Calculated properties

With MACE-MPA-0 (machine-learned potential), we obtain for CuGaSnSiO6 (R3) a Debye temperature derived from elastic moduli of 506.8 K.

Calculations on orthorhombic barium hafnium sulfide (Cmcm) with GGA-PBEsol yield a Debye temperature derived from elastic moduli of 238.6 K.

Calculations on monoclinic HfTa2MoC4 (C2/m) with GGA-PBEsol yield a Debye temperature derived from elastic moduli of 592.7 K.

Calculations on orthorhombic In4PAsBi2 (Amm2) with optPBE-vdW yield a Debye temperature derived from elastic moduli of 163.7 K.

With GGA-PBEsol, we obtain for triclinic LiCuHPS4 (P1) a Debye temperature derived from elastic moduli of 307.5 K.

Calculations on tetragonal CdHg2ZnS4 (I-42m) with GGA-PBEsol yield a Debye temperature derived from elastic moduli of 208.2 K.

Calculations on LaYLu4N6 (C2) with PET-MAD-S 1.6 (machine-learned potential) yield a Debye temperature derived from elastic moduli of 484.8 K.

Calculations on RuRh2Pt (I-4m2) with GGA-PBEsol yield a Debye temperature derived from elastic moduli of 475.1 K.

With vdW-DF2, we obtain for monoclinic AgZnCdGaTe4 (Pm) a Debye temperature derived from elastic moduli of 149.1 K.

With GGA-PBEsol, we obtain for Sr2PtI (P21/m) a Debye temperature derived from elastic moduli of 169.2 K.

With GGA-PBEsol, we obtain for TiNbMoAl (P4mm) a Debye temperature derived from elastic moduli of 438.8 K.

With r²SCAN, we obtain for monoclinic La5Pb2O12 (C2/m) a Debye temperature derived from elastic moduli of 331.7 K.

Calculations on TiTaZnC (R3m) with GGA-PBEsol yield a Debye temperature derived from elastic moduli of 426.3 K.

Calculations on rhombohedral Ta3FeCo7Sn (R3m) with PET-OMat-S (machine-learned potential) yield a Debye temperature derived from elastic moduli of 365.1 K.

With GGA-PBEsol, we obtain for Zr4C2O (C2/m) a Debye temperature derived from elastic moduli of 547.8 K.

With GGA-PBEsol, we obtain for orthorhombic TiNbNi (Ima2) a Debye temperature derived from elastic moduli of 347.3 K.

Calculations on triclinic Ag2PdCoF6 (P-1) with GGA-PBEsol yield a Debye temperature derived from elastic moduli of 246.7 K.

Calculations on monoclinic Pt7Ag5 (C2/m) with GGA-PBEsol yield a Debye temperature derived from elastic moduli of 268.3 K.

With GGA-PBEsol, we obtain for monoclinic Ca3Ga4Si2 (C2/m) a Debye temperature derived from elastic moduli of 396.1 K.

Calculations on orthorhombic BaPd2Ga (Pmmn) with GGA-PBEsol yield a Debye temperature derived from elastic moduli of 193.6 K.

With PET-OMAD-S (machine-learned potential), we obtain for orthorhombic Nb2MoAl (Ama2) a Debye temperature derived from elastic moduli of 397.6 K.

Calculations on AgSn4 (Ccce) with r²SCAN yield a Debye temperature derived from elastic moduli of 139.8 K.

Calculations on orthorhombic BeHg2S3 (Cmc21) with r²SCAN yield a Debye temperature derived from elastic moduli of 238.4 K.

With rigid-ion Morse (force field), we obtain for rhombohedral BST50 (R3m) (remark: doubtful) a Debye temperature derived from elastic moduli of 580.5 K.